Computed values

the aqueous cleavage of the Ge-N bond of GeF3-NHGe(OH)3 (a cluster model of the oxidised surface of a nitride of Ge) by HF, 3 further explicit waters, etchant at 1 mol/L, associative path; ωB97M-V/C-PCM//B3LYP-D4 (remark: this method missed its lab check; the change with temperature is unreliable); log10 of the Eyring rate constant per bond (s⁻¹) at 80 °C and 1 M etchant: 5.4
H₃PO₄-mediated Si–N bond breaking with H₃O⁺ participation in the SiF₃-NHSiH₃ cluster model of SiN_x in aqueous media, explicit solvation by 3 extra waters, 1 molar etchant in preassociated form, associative channel; ωB97M-V/C-PCM//B3LYP-D4 (remark: this method missed its lab check; the change with temperature is unreliable; ωB97M-V's Si-N barriers are far below those from measured etch rates); log₁₀(k_TST/s⁻¹) per bond (80 °C, [preassociated etchant] = 1 M): 2.0; log₁₀(k_TST/s⁻¹) per bond (160 °C, [preassociated etchant] = 1 M): 2.0
the aqueous cleavage of the Si-Si bond of SiHF2-SiH3 (a cluster model of silicon) by F⁻ with NH4⁺, 3 further explicit waters, etchant at 1 mol/L, its parts already together, associative path; DLPNO-CCSD(T)/CBS//B3LYP-D4 plus ωB97M-V/SMD solvation (remark: this method missed its lab check; the change with temperature is unreliable); log₁₀(k_TST/s⁻¹) per bond (80 °C, [preassociated etchant] = 1 M): 1.4
wet chemical oxidation of the Si-Sn bond in SiGeSn (cluster model SiF₃-SnH₃) by HO₂⁻ in water, 3 extra explicit H2O, [etchant] = 1 M, multistep oxidation pathway; ωB97M-V/SMD//B3LYP-D4 (remark: this method missed its lab check); log10 of the Eyring rate constant per bond (s⁻¹) at 25 °C and 1 M etchant: 5.6
aqueous cleavage of the Si-Si bond of SiH(OSiH3)2-SiH3 (a cluster model of silicon's native oxide) by water (helped by H3PO4), 3 extra explicit H2O, [etchant] = 1 M, associative pathway; PBE0-D3(BJ)/SMD//B3LYP-D4 (remark: this method missed its lab check; the change with temperature is unreliable); log10 of the Eyring rate constant per bond (s⁻¹) at 80 °C and 1 M etchant: -4.7; log10 of the Eyring rate constant per bond (s⁻¹) at 160 °C and 1 M etchant: -3.4
aqueous cleavage of the Si-N bond of Si(OPO(OH)2)(OH)2-NHSiH3 (a cluster model of nitride in phosphoric acid) by HF2⁻ with NH4⁺, explicit solvation by 3 extra waters, 1 molar etchant in preassociated form, associative channel; r2SCAN-D4/SMD//B3LYP-D4 (remark: this method missed its lab check; the change with temperature is unreliable; ωB97M-V's Si-N barriers are far below those from measured etch rates); log₁₀(k_TST/s⁻¹) per bond (80 °C, [preassociated etchant] = 1 M): 10.1
hydrolytic cleavage of the Si-C linkage of SiF₃-CH₂F by H₃O⁺(aq) (cluster model, low-k film as deposited or plasma-treated), 3 extra explicit H2O, [etchant] = 1 M, associative pathway; DLPNO-CCSD(T)/CBS//B3LYP-D4 plus ωB97M-V/SMD solvation (remark: this method missed its lab check; the change with temperature is unreliable; probably too high, as the hydronium must stay beside the bond); log10 of the Eyring rate constant per bond (s⁻¹) at 80 °C and 1 M etchant: -16.2; log10 of the Eyring rate constant per bond (s⁻¹) at 160 °C and 1 M etchant: -12.9
rupture of the Si–O linkage of Si(CH₂Cl)(CH₃)₂–OSiH₃ by aqueous H₃PO₄, as a cluster model of a silylated oxide or low-k film, 1 M etchant, +3 explicit H2O, direct reaction, no adduct formed; LC-ωPBE-D3(BJ)/SMD//B3LYP-D4 (remark: this method missed its lab check; the change with temperature is unreliable); log10 of the Eyring rate constant per bond (s⁻¹) at 80 °C and 1 M etchant: -4.1; log10 of the Eyring rate constant per bond (s⁻¹) at 160 °C and 1 M etchant: -2.9
the aqueous oxidation of the Ga-P bond of GaCl2(H2O)-PH2 (a cluster model of GaP) by H2O2, 3 further explicit waters, etchant at 1 mol/L, multistep oxidation; ωB97M-V/SMD//B3LYP-D4 (remark: this method missed its lab check; B3LYP-D4 and ωB97M-V disagree, so the saddle may be misplaced; probably too high, as this functional overestimates saddles with a long O-O bond; the metal has fewer neighbors than in many solids, so may react far more easily than its film; the metal may hold too few waters; ωB97M-V's barriers on metals are below measured ones); log10 of the Eyring rate constant per bond (s⁻¹) at 25 °C and 1 M etchant: -4.9
Ga–As oxidation by H₂O₂(aq) in GaAs modeled as the Ga(OH)₂(H₂O)-AsH₂ cluster, 3 extra explicit H2O, [etchant] = 1 M, multistep oxidation pathway; LC-ωPBE-D3(BJ)/SMD//B3LYP-D4 (remark: this method missed its lab check; the change with temperature is unreliable; B3LYP-D4 and ωB97M-V disagree, so the saddle may be misplaced; the metal has fewer neighbors than in many solids, so may react far more easily than its film; the metal may hold too few waters; ωB97M-V's barriers on metals are below measured ones); log10 of the Eyring rate constant per bond (s⁻¹) at 80 °C and 1 M etchant: -9.7
aqueous cleavage of the Si-O bond of SiF-O at a corner of the cage Si4O6, whose other corners bear H (a cluster model of SiO2) by water (helped by H3PO4), 3 extra explicit H2O, [etchant] = 1 M, associative pathway; LC-ωPBE-D3(BJ)/SMD//B3LYP-D4 (remark: this method missed its lab check; the change with temperature is unreliable); log10 of the Eyring rate constant per bond (s⁻¹) at 80 °C and 1 M etchant: 6.3; log10 of the Eyring rate constant per bond (s⁻¹) at 160 °C and 1 M etchant: 5.5
splitting of the germanium model compound Ge(GeH₃)₂F-GeH₃ at the Ge-Ge bond by the OH⁻ anion in water, 3 extra explicit H2O, [etchant] = 1 M, associative pathway; LC-ωPBE-D3(BJ)/SMD//B3LYP-D4 (remark: this method missed its lab check; the change with temperature is unreliable; ωB97M-V's barriers for Ge and SiGe are far above those from measured etch rates); log10 of the Eyring rate constant per bond (s⁻¹) at 80 °C and 1 M etchant: -2.6